First-principles data

[ωB97M-V//r²SCAN+rVV10] surface-fluorinated β-Ga2O3(010), 11.6 F nm⁻², reaction Ga* + 3 F* + 3 C2H6(g) → Ga vacancy + Ga(C2H5)3(g) + 3 HF(g) at a top Ga atom (originally bonded to 3 F and 2 O), 1.37 nm² cell (remark: r2SCAN+rVV10 missed its lab check on which materials etch; the surface is metastable, as it has a lower form): overall reaction energy, normalised to the number of atoms removed = 7.90 eV
[r²SCAN-D4//ωB97X-D3(BJ)] gas-phase electron-impact dissociative ionization PdO2 + e⁻ → O⁺ + PdO + 2e⁻ (remark: not checked against measurements; a ground state's spin is unsure): minimum energy thermochemically required for the reaction at 0 K = 16.96 eV
[B2GP-PLYP-D3(BJ)//ωB97X-D3(BJ)] gas-phase DEA channel Pt(CO)2(PF3) + e⁻ → Pt(CO)2⁻ + PF3 (remark: not checked against measurements): minimum energy thermochemically required for the reaction at 0 K = 0.21 eV
[RPBE] Nb (Im-3m), S on Nb's site (remark: not checked against measurements): formation energy relative to the most stable S site = 0.42 eV